LuTi2Ga4 (I4/mmm): theory against experiment

Lattice constant c. Calculations give 5.442 Å with DFT-r2SCAN. In the lab it is 5.484 Å (YbMo2Al4 type).

Lattice constant a. Calculations give 6.641 Å with DFT-r2SCAN. In the lab it is 6.662 Å (YbMo2Al4 type).